Computed values

Crystal & Symmetry & System & Method & Remark & Lowest ω$_{opt}$(Γ) (< 0 if imaginary) [cm^-1] \\
\hline
Nb3ZrO8 & I-42m & - & MACE-MPA-0 (machine-learned potential) & - & -94.86 \\
GeSi$_{2}$O$_{6}$ & C2, monoclinic & +2% strain applied along the [001] axis & DFT-r2SCAN & - & 126.2 \\
B2 TiRu & - & +3% strain applied along the [001] axis & SevenNet-l3i5 (machine-learned potential) & - & 140.7 \\
alpha-Ta$_{2}$C & - & - & PET-MAD-S 1.6 (machine-learned potential) & - & 108.5 \\
Mg$_{2}$ZrSnO$_{6}$ & Fm-3m, cubic & - & rigid-ion Morse (force field) & - & -245.1 \\
CdHgSSe & P3m1 & +1.5% uniaxial strain along [11-20], other dimensions held & Stillinger-Weber (force field) & - & 67.37 \\
CdInAlO4 & R3m & - & DFT-PBE & - & 69.21 \\
PdNiSn2 & Pmc21 & - & SevenNet-l3i5 (machine-learned potential) & - & 54.29 \\
SnSi2 & I-4m2 & +1.6% biaxial strain in the (110) plane, other dimensions held & GFN1-xTB (tight binding) & - & 45.36 \\
ordered Ba$_{0.75}$Sr$_{0.25}$Zr$_{0.5}$Hf$_{0.5}$O$_{3}$ & I4mm, tetragonal & - & SevenNet-0 (machine-learned potential) & - & -79.99 \\
wurtzite SiGe & P63mc & - & optB88-vdW & - & 67.62 \\
MnB2 & P6/mmm & -3.6% biaxial strain in the (11-20) plane, other dimensions held & DFT-PBE & not the ground state & 408.0 \\